First-principles data

Q: What does DFT (r2SCAN) give for tetragonal Sr2Mg4AlSn3 [P-4m2]?
A: The unscreened intraband plasma energy is 3.85 eV, the smallest principal value of unscreened ħω_p is 0.81 eV, the ħω of the lowest plasmon is 11.67 eV, the solar absorptivity of the opaque material is 49 %, the luminous transmittance T_lum for a 10 nm thin film is 22 % and the hyperbolic window width is 0.66 eV.

Q: What does DFT (r2SCAN) give for rhombohedral La2Pd6SiB [R-3m]?
A: The unscreened intraband plasma energy is 2.97 eV, the smallest principal value of unscreened ħω_p is 2.52 eV, the ħω of the lowest plasmon is 11.19 eV, the solar absorptivity of the opaque material is 46 %, the luminous transmittance T_lum for a 10 nm thin film is 30 % and the hyperbolic window width is 0.00 eV.